Calculated properties

MACE-MPA-0 (machine-learned potential) predicts that ordered K₀.₅Rb₂.₅AgBr₂ (No. 12) has a volume of 43.5 Å3/atom.